## freestanding Hf0.5Zr0.5O2 membrane with (-111) faces and 6 cation layers, derived from the monoclinic P21/c polymorph, Hf and Zr in alternate planes, with 2 H2O taken up on each face, doped with 1 Ge for Hf per 44 Å² cell, dopants in the second cation layer at the face with the higher vacuum level before doping
PBEsol on r²SCAN+rVV10 geometries results
remark: not checked against measurements
dopant solution energy (source: rutile GeO2, sink: monoclinic HfO2): 0.883 eV per Ge